Simulation summary

| formula | symmetry | system | functional | remark | result |
|---|---|---|---|---|---|
| HfO2 | Pca21 | La on Hf's site next to a vacancy of O, charge 0, spin 1/2, on the O site with 3 Hf at a mean 2.10 Å, about C1 symmetry, nucleus: Hf with 6 O at 2.03 to 2.21 Å, 3.57 Å from the atom with the most spin | PBEsol on HSE06 geometries | the electron may be partly the host's own | site spin magnetisation (Voronoi-cell integration) 0.165 electrons |
| clean (10-10)-oriented GaN surface | - | C atom (in CH3; bonded to 3 H, and to Ga of the surface) of reacted SiHMe3 (split into C2H7Si (on N) and CH3 (on Ga)), adsorbed at a surface density of 1.01 × 10¹⁴ per cm² | r2SCAN ΔSCF on r2SCAN+rVV10 geometries | not checked against measurements; other products may be lower | core-level C 1s binding-energy shift (relative to C bonded to 3 H and Si in gaseous SiHMe3) -1.39 eV; initial-state part of the C 1s shift (relative to C bonded to 3 H and Si in gaseous SiHMe3) 0.39 eV; final-state (screening) part of the C 1s shift (relative to C bonded to 3 H and Si in gaseous SiHMe3) -1.78 eV |
| Y,F-codoped t-Hf0.5Zr0.5O2 (P42/nmc) with 12.5% Y on the cation sublattice and 6.25% F on the anion sublattice | - | zero stress, one Hf14Zr14Y4O60F4 special quasirandom structure (SQS) | r2SCAN+rVV10 | the tetragonal cell is distorted, and is tetragonal only on average | effective coordination number of oxygen 3.4; d_mean(O), bond length 2.158 Å; effective coordination number of fluorine 2.3; d_mean(F), bond length 2.145 Å |
| TiN(100) slab, bare before N was replaced by 3 F at 1.4 per nm² | - | recoil ejection of TiF from the surface, one trajectory at 0 K in a 0.71 nm² cell, TiF recoiling as a unit along the outward normal with 8.397 eV, having 4 Ti-N and 1 Ti-F bonds to the surface and its Ti 1.79 Å under the highest atom | r2SCAN molecular dynamics | - | net spin moment inside the atomic spheres of the TiF at 10.41 fs 0.00 μB; net spin moment inside the atomic spheres of the TiF at 22.28 fs 0.73 μB; net spin moment inside the atomic spheres of the TiF at 35.51 fs 1.29 μB; net spin moment inside the atomic spheres of the TiF at 50.51 fs 1.58 μB; net spin moment inside the atomic spheres of the TiF at 70.16 fs 1.84 μB; net spin moment inside the atomic spheres of the TiF at 92.61 fs 1.89 μB |
| V_O filled by one H in amorphous In-La-O, In:La = 5:1 | - | H attached to In (1.80 Å) and a second In (2.35 Å), 2.63 Å from the closest O, charge state q = -1 | r²SCAN | a learned potential made the glass; this method's wavenumbers just missed their lab check | highest-frequency H vibrational mode (harmonic) 1516 cm⁻¹; Bader charge of H -0.46 e |
| MoP | P-6m2 | Pt on P's site, rich limits set by the pure elements or spontaneous vacancies, ignoring other compounds | PBEsol on r2SCAN geometries | not checked against measurements | Pt impurity formation energy in the Mo-rich limit, referenced to bulk Pt 1.68 eV; Pt impurity formation energy in the P-rich limit, referenced to bulk Pt 3.20 eV |
| aqueous cleavage of the Ti-O bond of Ti(OH)3-OTi(OH)3 (a cluster model of TiO2) by oxalic acid | - | extra explicit waters: 3, etchant: 1 M, path: new group binds to the metal first | ωB97M-V/C-PCM//B3LYP-D4 | this method missed its lab check; includes the metal's uptake of water; the metal may hold too few waters; forms with a further bridge, which can be much lower, were left out | ΔG of the reactant complex vs. separated reactants (25 °C) -17.4 kJ/mol; activation free energy from the separated reactants to the first transition state (Ti–O bond formation) at 25 °C 9.6 kJ/mol; ΔG for forming the first intermediate, with the bond unbroken and a new non-water ligand on the metal, from the separate reactants at 25 °C -45.2 kJ/mol; Gibbs energy of the 2nd intermediate with respect to the infinitely separated reactants at 25 °C (bond retained, new group other than water coordinated to the metal) -85.2 kJ/mol; free energy at 25 °C of the third activated complex (cleavage of the Ti-O bond) with the separated reactants taken as zero -28.3 kJ/mol; Gibbs free energy of the product complex relative to the separated reactants at 25 °C -53.8 kJ/mol |
| theta-alumina | - | Mg–vacancy defect pair (Mg_{Al}–V_{Al}), charge -1, spin 3/2, on the Al site with 4 O at a mean 1.77 Å and the Al site with 6 O at a mean 1.93 Å, about Cs symmetry, nucleus: Mg with 6 O at 1.99 to 2.15 Å, part of the defect, 3.56 Å from the atom with the most spin | DD-PBE0 on HSE06 geometries | the ground state is unsure | C_Q(²⁵Mg) -4.69 MHz; site spin magnetisation (Voronoi-cell integration) 0.000 electrons |
| Co atom dissolved interstitially in amorphous Y2O3 | - | net charge +2, Fermi energy at midgap, cell average over ground-state sites | r²SCAN | not checked against measurements; a learned potential made the glass; the glass settled further in some cells | solution energy with bulk cobalt as the reference state 0.87 eV; solution energy (atomic Co reference) -3.76 eV |
| orthorhombic silicon carbodiimide nitride | Aea2, No. 41 | Pt at the Si position (Pt_{Si}) | r2SCAN with HSE06 band edges | - | no-phonon line energy for electron trapping by the defect in charge state 0 3.45 eV; E_rel (e⁻ capture at q = 0) 0.68 eV; mean phonon energy of the q → q − 1 electron-capture transition with q = 0 103 meV; lower-bound estimate of the Huang–Rhys parameter S for electron trapping in charge state 0 6.6; classical activation energy for non-radiative electron capture by a centre of charge 0 2.81 eV; luminescence band width at 300 K for capture of an electron by the defect with charge 0 0.63 eV |
| α-quartz SiO2(10-10) with 7.6 vicinal silanols per nm² | - | surface O atom (bonded to H and Si, and to B of the adsorbate; donating an H bond to O; 0.1 Å below the adsorbate-free surface's top heavy atom) beside intact adsorbed BCl3, adsorbed at a surface density of 0.76 × 10¹⁴ per cm² | r2SCAN ΔSCF on r2SCAN+rVV10 geometries | its lab check passed, but had no case like this | binding energy E_b of the oxygen 1s level with respect to the vacuum level of the surface without adsorbates (calibrated to one measured line) 539.67 eV; binding energy offset of the oxygen 1s photoemission peak from the substrate's own peak 1.55 eV; initial-state contribution to the substrate-referenced oxygen 1s binding-energy shift 1.56 eV; final-state term of ΔE_B(O 1s) relative to the substrate peak -0.01 eV |
| O vacancy near the interface of an amorphous Al2O3 layer on a MoS2 monolayer | - | 6.2 Å into the amorphous Al2O3 from interface 1, total charge 0, reaction: the O vacancy + H2 → 2 H on its cations | RPBE | one path at one site in one model; may include a change elsewhere in the stack; the H2 is bound to the site; more than one step, with one saddle converged; not checked against measurements | E_TS relative to neutral site + H2(g) 1.31 eV |
| BP (F-43m) with Ge on 6.25% of the P sites (2.7×10²¹ cm⁻³) | - | periodic array of neutral dopants, at the undoped r2SCAN lattice, no spin-orbit coupling | r²SCAN | not checked against measurements | ΔE_VBM (doped minus undoped, host cores aligned) 0.310 eV; spectral weight P_Km(k) of the valence band edge state 90 %; Ge contribution to the valence band maximum 8.1 %; CBM energy of the doped crystal relative to the pristine CBM, after alignment at the host cores 0.150 eV; retained spectral weight at the conduction band minimum (CBM) 98 %; Ge contribution to the conduction band minimum 2.5 % |
| cubic iron | Im-3m, No. 229 | interstitial Cl atom (Cl_{i}), ferromagnetic, energetically preferred site, Cl with 6 Fe neighbors, Cl referenced to gas-phase Cl2 | RPBE | not checked against measurements; the small cell strains the interstitial, raising its energy | energy of solution ΔE_sol (ZPE not included) 4.77 eV; ZPE-corrected solution energy 4.82 eV |
| amorphous In-Ga-Zn oxide (In:Ga:Zn = 1:1:4) | - | O atom (bonded to 3 Zn at 1.89 to 1.95 Å), defect-free, quenched sample 6 | HSE06 on r2SCAN geometries | such values missed their lab check; a learned potential made the glass | C_Q (e²qQ/h) of ¹⁷O 4.74 MHz |
| the Ti adatom on Si-terminated C49 TiSi2(021) | - | top atoms shifted to the lowest form found in the cut's own cell | PBEsol | the same calculation in r2SCAN missed its lab check on pure metals' adatoms; a lower path may exist; may not be converged with the cell's size; uses lower magnetic states in which it wasn't relaxed | E_m (∥ [100]) 1.21 eV; E_f + E_m, diffusion ∥ [100], stoichiometric, 300 °C 2.71 eV; hopping barrier along [100] measured from the deepest metastable state on the hop path 0.86 eV |
| amorphous In-Ga-Zn oxide (In:Ga:Zn = 2:3:1) | - | O atom (bonded to 1 In, 1 Ga and 1 Zn; 2.85 Å from the defect) at an O vacancy (charge 0; the missing O was bonded to 2 Ga and 1 Zn; nearest metals Ga at 1.5 Å, Zn at 1.8 Å, In at 2.5 Å, Ga at 3.0 Å and Zn at 3.2 Å) | HSE06 on r2SCAN geometries | such values missed their lab check; a learned potential made the glass | C_Q (e²qQ/h) of ¹⁷O 6.04 MHz |
| subsurface O_i in Ru(10-10) | - | 10 O adatoms per cell (14.4 nm⁻²), the most weakly bound one moved to its preferred subsurface site no deeper than 2.15 Å while the rest remain adsorbed | rev-vdW-DF2 | - | magnitude of the largest host-atom displacement from all O in the simulation cell 0.54 Å; lattice distortion energy of the host per cell, induced by all O atoms together 3.05 eV |
| shorted MIM capacitor with a wurtzite Al0.67Sc0.33N(0001) dielectric and Pt(111) electrodes | - | 8 cation planes thick, ordered alloy with zigzag chains of the rarer cation, fcc Pt strained to fit the film, single domain, with 1/3 O added for each outermost cation at its top interface, polarized away from the top interface | LDA on r2SCAN+rVV10 geometries | not checked against measurements; an interface reacted | change in electron barrier height at the top interface relative to the stoichiometric interface -0.30 eV |
| amorphous oxide with a metal composition of In:Ga:Zn = 3:2:1 | - | O atom (bonded to 3 In and 1 Ga at 1.92 to 2.37 Å), quenched sample no. 3, free of defects | r²SCAN | such values missed their lab check; a learned potential made the glass; the sign means little, as η is near 1 | C_Q (e²qQ/h) of ¹⁷O -1.95 MHz; quadrupolar asymmetry parameter η_Q 0.92 |
| 5-atom manganese cluster supported on bare β-Si3N4(0001) | - | lowest-lying isomer found, unreacted with the support | r2SCAN+rVV10 | this method missed its lab check; the surface is metastable, as it has a lower form | energy gain per atom on clustering of isolated adatoms (positive if clustering is favorable) -0.58 eV; E_bind per atom, free-atom reference (positive = stable) 3.91 eV; reaction energy for dissociation into adsorbed fragments of 3 and 2 atoms -0.21 eV |
| diamond-cubic Ge | Fd-3m | C on Ge's site next to N on Ge's site, in its lowest form at each charge | r²SCAN | - | charge-state transition level (2-/1-) referenced to the VBM 0.27 eV; pressure coefficient of the (-1/-2) charge transition level with respect to the valence band edge 143 meV/GPa; pressure dependence of the (-1/-2) level depth below E_C, d(E_C − E_T)/dP -96 meV/GPa |
| bare Ta(110) | - | surface Ta atom (bonded to 10 Ta, and to N of the adsorbate; 0.3 Å above the adsorbate-free surface's top heavy atom; one of 4 alike) beside the adsorbed product of the step Hf(NMe2)4 → Hf(NMe2)3* + NMe2*, coverage 0.81 per nm² | r2SCAN ΔSCF on r2SCAN+rVV10 geometries | its lab check passed, but had no case like this; the product may have lower forms | E_B(Ta 4f7/2) (E_F = 0, calibrated to one experimental line) 22.16 eV; binding energy offset of the tantalum 4f7/2 photoemission peak from the substrate's own peak 0.60 eV; initial-state contribution to the substrate-referenced tantalum 4f7/2 binding-energy shift 0.66 eV; final-state term of ΔE_B(Ta 4f7/2) relative to the substrate peak -0.06 eV |
| aqueous-phase HCl attack that cleaves the Ge–O bond of the Ge-silicate model cluster GeF3-OSi(OH)3 | - | associative route in 1 M pre-associated etchant with 3 extra explicit solvent waters | r2SCAN-D4/SMD//B3LYP-D4 | this method missed its lab check | effective activation Gibbs energy at 25 °C (maximum rise above the lowest preceding minimum, reactants included) 28.1 kJ/mol; common logarithm of the transition-state theory (TST) rate per bond per second with 1 molar pre-associated etchant at 25 °C 7.9 |
| an extra Ru atom in amorphous ZrSiO4 | - | charge +1, mean over cells' lowest sites | r²SCAN | this method missed its lab check; a learned potential made the glass | distance between Ru and the closest atom 2.04 Å |
| one additional O atom incorporated in an amorphous Ta36Si14N50 matrix | - | over-barrier hopping only, averaged over simulation cells | RPBE + harmonic transition-state theory on rescaled r2SCAN geometries and vibrations | not checked against measurements; a most stable site has a host atom moved to another place, and a lower one may have been missed; one hop may have a higher saddle; the chain of hops may not join up in DFT; leaves out a cell with no converged saddle; for H in metallic glasses such barriers are mostly above the measured ones; a learned potential made the glass; may be off by several orders of magnitude | decimal logarithm of diffusivity D in m²·s⁻¹ at T = 25 °C -50.2; decimal logarithm of diffusivity D in m²·s⁻¹ at T = 100 °C -41.4; decimal logarithm of diffusivity D in m²·s⁻¹ at T = 400 °C -25.9 |
| the fourth transition state in the aqueous cleavage of the Ti-N bond of Ti(OOH)(OH)2-NHTi(OH)3 (a cluster model of titanium nitride in peroxide) by H2O2 (keeping its O-O bond) | - | 3 further explicit waters, etchant at 1 mol/L, a path on which the metal first binds the new group; at this point: Ti-N breaks | ωB97M-V/SMD//B3LYP-D4 | the vibrations don't confirm a saddle | WBI of the Ti–N bond to the leaving group 0.04; IAO charge on the central Ti atom 1.42 e; partial charge on the leaving nitrogen from intrinsic atomic orbital analysis -0.84 e |
| H interstitial in amorphous In-Sn-O (In:Sn = 1:1) | - | - | HSE06 | a learned potential made the glass; not checked against measurements; leaves out levels buried in the valence band; some of its traps are shallow in r2SCAN, and may ionise in a larger cell | site standard deviation of the occupied KS defect level for hydroxyl plus two trapped electrons at charge -1 0.31 eV |
| one additional F atom incorporated in an amorphous W4N matrix | - | single supercell, highest TS on the easiest percolation path, d(W) = 2.05, 2.07, 2.50 Å, w/o ZPE | r²SCAN | not checked against measurements; a most stable site has a host atom moved to another place, and a lower one may have been missed; an unconverged hop may be higher; for H in metallic glasses such barriers are mostly above the measured ones; a learned potential made the glass | activation energy for diffusion Q_d 2.61 eV |
| gas-phase ion-pair formation e⁻ + Cu(hfac)2 → Cu(hfac)⁺ + hfac⁻ + e⁻ | - | hfac: hexafluoroacetylacetonato | r2SCAN-D4//ωB97X-D3(BJ) | not checked against measurements | 0 K thermochemical threshold energy 8.01 eV |
| In2O3 in the amorphous phase | - | In atom (bonded to 5 O; 3.16 Å from the defect) at interstitial H (charge +1; as a hydroxyl; nearest metals In at 2.6 Å, In at 2.7 Å, In at 2.7 Å, In at 2.9 Å and In at 2.9 Å) | r²SCAN | not checked against measurements; a learned potential made the glass; without the cell's charged background, about 0.2 eV higher per unit of positive charge; with the core hole its sign may differ | initial-state In 1s core-level shift (CLS) from the mean In binding energy in the defect-free film 0.12 eV; initial-state ΔBE(In 1s) vs. the same atom without the defect 0.17 eV |
| MoSe2 (2H polytype, P63/mmc) containing 3.2×10²⁰ Br atoms per cm³ on 1% of its Se lattice sites | - | layered bulk crystal, periodically repeated neutral dopants, lattice parameters fixed at the undoped r2SCAN+rVV10 values | r2SCAN on r2SCAN+rVV10 geometries | the same calculation in HSE06 missed its lab check | relative change in optical effective mass due to spin-orbit coupling for the undoped host with rigid bands at the same electron density 0.0 % |